Computed values

Calculations on an O atom (neighbours Ga at 1.83 Å (which has 4 O), Zn at 1.90 Å (4 O), Zn at 1.92 Å (5 O); 2.51 Å from the defect) at interstitial H (charge 0; as H on metal; nearest metals Zn at 1.8 Å, Zn at 1.8 Å, Zn at 2.5 Å, Zn at 2.6 Å and Ga at 2.8 Å) in amorphous InGaZnO₄ with a low mass density of 5.53 g cm⁻³ with r2SCAN meta-GGA (remark: a learned potential made the glass; the structure isn't a minimum in HSE06; this form is never the stable one in HSE06) yield an isotropic ¹⁷O hyperfine coupling of -15.4 MHz, a principal ¹⁷O hyperfine value (smallest in size) of -2.9 MHz, a principal ¹⁷O hyperfine value (middle in size) of -3.2 MHz and a principal ¹⁷O hyperfine value (largest in size) of -40.1 MHz.